First-principles data

## CaZrZn2 in P4/mmm
r2SCAN results
average Ca Bader charge: 1.29 e
average Zr Bader charge: 1.16 e
average Zn Bader charge: -1.23 e

## trigonal Ga₂Ca₂Se₂S₃ in P-3m1
r2SCAN+rVV10 shifted to the HSE06 gap results
computed absorption onset relative to the band gap: 0.59 eV
absorption threshold for vertical transitions at α = 10 μm⁻¹: 3.73 eV
direct-transition absorption coefficient α(589 nm): 0.40 per μm
photovoltaic efficiency limit of a 0.5 μm film from direct optical transitions: 13.2 %

## rhombohedral MgCaSbI in R-3m
r2SCAN+rVV10 results
conduction-band effective mass: 0.39 m0

## Rb3PaS8 in I-42m
r2SCAN+rVV10 shifted to the HSE06 gap results
absorption threshold for vertical transitions at α = 1 μm⁻¹: 2.79 eV
computed absorption onset relative to the band gap: 0.10 eV
absorption threshold for vertical transitions at α = 10 μm⁻¹: 2.92 eV
direct-transition absorption coefficient α(589 nm): 0.00 per μm
photovoltaic efficiency limit of a 0.5 μm film from direct optical transitions: 7.1 %

## monoclinic SnGa₆In₅ in C2/m
r2SCAN results
density of states at the Fermi energy: 0.39 per eV per atom

## tetragonal AlNi₄Ti₃ in P4/mmm
r2SCAN results
reflectance dip wavelength: 690 nm
minimum reflectance of the dip: 40 %

## CaZnSnO4 in Imma
HSE06 results
computed band gap Eg: 3.37 eV

## monoclinic ZnLiNa₃TeO₆ in C2
r2SCAN results
average Na Bader charge: 0.87 e
average Li Bader charge: 0.90 e
average Zn Bader charge: 1.33 e
average Te Bader charge: 3.35 e
average O Bader charge: -1.36 e

## orthorhombic CuCeFrS₃ in Cmcm
r2SCAN+rVV10 results
electron mass parallel to the a-axis: 12 m0
electron effective mass along [001]: 44 m0

## K2Al2H2O3 in C2/m
r2SCAN results
hole effective mass mh* at 6° to the [10−1] axis: 1.4 m0
hole effective mass along b: 1.9 m0
hole effective mass at 22° from the normal to the ab plane: 1.9 m0

## rhombohedral Cr₃W₂Si in R-3m
r2SCAN results
Re(ε) at 633 nm: 3.9
dielectric loss factor ε″ at 633 nm wavelength: 27

## monoclinic SnAuY₂ in P2₁/m
r2SCAN results
shear modulus G: 36.4 GPa
elastic modulus: 94.4 GPa
Poisson's ratio: 0.30
theoretical density: 7.87 g/cc
bulk modulus: 77.0 GPa
elastic anisotropy (universal index): 1.0

## YTiGe4 in Amm2
r2SCAN results
density of states at the Fermi energy: 0.30 per eV per atom

## tetragonal Zn₄Co₅ in I4/mmm
r2SCAN results
interband ε2 averaged over 800–2500 nm: 29

## monoclinic Ga₂Y₄S in C2/m
r2SCAN results
nearest-neighbour Ga–Ga distance: 2.64 Å
dNN(Y–S): 2.73 Å

## RbKCd2Br6 in C2/c
r2SCAN+rVV10 results
energy above hull (E_hull): 88 meV/atom
cohesion energy: 2.70 eV atom⁻¹
theoretical density: 4.15 g/cc

## orthorhombic Zn₃PtSc₄ in Pmmm
r2SCAN results
bulk modulus B: 95 GPa

## Bi2Ga4O9 in Pbam
r2SCAN results
conduction-band effective mass: 0.66 m0

## C12H6N2O4Pb in Pmn21
r2SCAN+rVV10 results
energy separation between the two highest valence bands: 0.10 eV

## monoclinic chromium tetraphosphide (CrP₄) in C2/m
r2SCAN results
remark: metallic, and in good metals electrons carry most of the heat
B/G ratio: 1.28
compressional wave velocity: 7.55 km/s
shear-wave speed cs: 4.67 km/s
mean sound speed: 5.15 km/s
ΘD: 606 K
minimal lattice thermal conductivity (k_min): 1.5 W/(m·K)

## monoclinic Zr₇Mg₅ in Cm
r2SCAN results
V/N: 22.9 Å^3/atom

## orthorhombic Zn₅Ca₆Ge in Cmmm
r2SCAN results
elastic stiffness C11: 80.9 GPa
elastic stiffness C12: 9.2 GPa
elastic stiffness C13: 27.7 GPa
elastic stiffness C22: 80.1 GPa
elastic stiffness C23: 26.1 GPa
elastic stiffness C33: 64.0 GPa

## orthorhombic ScCu₂S₃ in Cmmm
r2SCAN results
V/N: 17.6 Å^3/atom

## monoclinic Pd₇La₃Ge₄ in C2/m
r2SCAN results
interband ε2 averaged over 800–2500 nm: 35